According to LDA, an atomically thin sheet of MoSe$_2$ (molybdenum(IV) selenide) (uniaxially strained in-plane by +2.4%, normal to a shortest lattice vector, remaining dimensions unchanged) has a harmonic average of the effective mass of holes over crystal directions of 0.612 m_0, an energy difference ΔE with respect to the unstrained lattice of 6.370 meV atom⁻¹ and a uniaxial membrane stress (negative in compression) of 2.707 N/m.